DFT results

Fe$_{4}$Mn$_{4}$Ni$_{2}$PdPt (space group Cm) by DFT (PBEsol) (remark: doubtful) → net magnetic moment 0.23 μB per atom